Cu2KH3 (Cmcm, No. 63) by r²SCAN → field gradient Vzz (K) 0.99 ×10²¹ V/m², field gradient's asymmetry (K) 0.88, quadrupole coupling size (K) 1.44 MHz, highest NQR line (K) 0.810 MHz, field gradient Vzz (Cu) 7.41 ×10²¹ V/m², field gradient's asymmetry (Cu) 1
Pb2AgSrCl8 (P2/m, No. 10) by r²SCAN+rVV10 → field gradient Vzz (Pb) -6.95 ×10²¹ V/m², field gradient's asymmetry (Pb) 0.48
Zn3RhLa2 (Pmm2, No. 25) by r²SCAN → field gradient Vzz (Rh) 11.4 ×10²¹ V/m², field gradient's asymmetry (Rh) 0.40
BaSrNiCu (R3m) by r²SCAN+rVV10 → field gradient Vzz (Ba) -8.29 ×10²¹ V/m², field gradient's asymmetry (Ba) 0.00, quadrupole coupling size (Ba) 47.3 MHz, highest NQR line (Ba) 23.7 MHz, field gradient Vzz (Sr) -1.66 ×10²¹ V/m², field gradient's asymmetry (Sr) 0.00
PdNi3TiZrHfAs4 (Pm, No. 6) by r²SCAN → field gradient Vzz (Hf) -15.8 ×10²¹ V/m², field gradient's asymmetry (Hf) 0.73, quadrupole coupling size (Hf) 1289 MHz, highest NQR line (Hf) 261 MHz, field gradient Vzz (Zr) -3.77 ×10²¹ V/m², field gradient's asymmetry (Zr) 0.18
FeTlK2F6 (P2_1/c, No. 14) by r²SCAN+U → field gradient Vzz (Fe) 0.60 ×10²¹ V/m², field gradient's asymmetry (Fe) 0.11
SnSrSb (P4/nmm, No. 129) by r²SCAN+rVV10 → field gradient Vzz (Sb) 26.0 ×10²¹ V/m², field gradient's asymmetry (Sb) 0.00, quadrupole coupling size (Sb) 342 MHz, highest NQR line (Sb) 103 MHz
D019 Mg3Y (P6_3/mmc, No. 194) by r²SCAN → field gradient Vzz (Y) 3.59 ×10²¹ V/m², field gradient's asymmetry (Y) 0.02, field gradient Vzz (Mg) 0.76 ×10²¹ V/m², field gradient's asymmetry (Mg) 0.95, quadrupole coupling size (Mg) 3.65 MHz, highest NQR line (Mg) 0.973 MHz
Pd9FeTa2 (P4/mmm, No. 123) by r²SCAN → field gradient Vzz (Ta) 0.95 ×10²¹ V/m², field gradient's asymmetry (Ta) 0.28, quadrupole coupling size (Ta) 72.6 MHz, highest NQR line (Ta) 15.4 MHz, field gradient Vzz (Fe) 13.4 ×10²¹ V/m², field gradient's asymmetry (Fe) 0.11
Rb2ThBr2Cl4 (I4/mmm) by r²SCAN+rVV10 → field gradient Vzz (Rb) 0.60 ×10²¹ V/m², field gradient's asymmetry (Rb) 0.00, quadrupole coupling size (Rb) 1.93 MHz, highest NQR line (Rb) 0.966 MHz, field gradient Vzz (Th) 13.9 ×10²¹ V/m², field gradient's asymmetry (Th) 0.00
C11H21NO4 (P2_1, No. 4) by r²SCAN+rVV10 → field gradient Vzz (N) -9.97 ×10²¹ V/m², field gradient's asymmetry (N) 0.07, quadrupole coupling size (N) 4.93 MHz, highest NQR line (N) 3.79 MHz
AgCaSb (P6_3/mmc, No. 194) by r²SCAN+rVV10 → field gradient Vzz (Sb) -12.4 ×10²¹ V/m², field gradient's asymmetry (Sb) 0.00, quadrupole coupling size (Sb) 163 MHz, highest NQR line (Sb) 49.0 MHz
Sr3Ba3Sb4As2 (P-62m, No. 189) by r²SCAN+rVV10 → field gradient Vzz (Ba) -2.37 ×10²¹ V/m², field gradient's asymmetry (Ba) 0.81, quadrupole coupling size (Ba) 13.5 MHz, highest NQR line (Ba) 7.48 MHz, field gradient Vzz (Sr) -2.32 ×10²¹ V/m², field gradient's asymmetry (Sr) 0.12
YCr2SiC (Cmcm) by r²SCAN → field gradient Vzz (Y) -2.30 ×10²¹ V/m², field gradient's asymmetry (Y) 0.46, field gradient Vzz (Cr) 2.55 ×10²¹ V/m², field gradient's asymmetry (Cr) 0.75, quadrupole coupling size (Cr) 9.26 MHz, highest NQR line (Cr) 5.04 MHz
K2Mn(PO4)2 (P-3) by r²SCAN+U → field gradient Vzz (K) -1.25 ×10²¹ V/m², field gradient's asymmetry (K) 0.00, quadrupole coupling size (K) 1.83 MHz, highest NQR line (K) 0.913 MHz, field gradient Vzz (Mn) -0.60 ×10²¹ V/m², field gradient's asymmetry (Mn) 0.00
SnAgTlF6 (P312, No. 149) by r²SCAN → field gradient Vzz (F) 10.4 ×10²¹ V/m², field gradient's asymmetry (F) 0.38